Calculated properties

compound; space group; system; theory; quadrupole coupling eQVzz/h of ²⁵Mg [MHz]; field-gradient asymmetry η; net spin on the atom (in its Voronoi cell) [electrons]; net s spin on the atom (in its PAW sphere) [electrons]; net p spin on the atom (in its PAW sphere) [electrons]; net d spin on the atom (in its PAW sphere) [electrons]
MgO; Fm-3m; Pt on Mg's site, charge 0, spin 1, about Oh symmetry, nucleus: Mg with 6 O at 2.02 to 2.11 Å, 4.25 Å from the atom with the most spin, mean of 6 alike; HSE; -3.32; 0.00; 0.008; 0.002; 0.002; 0.001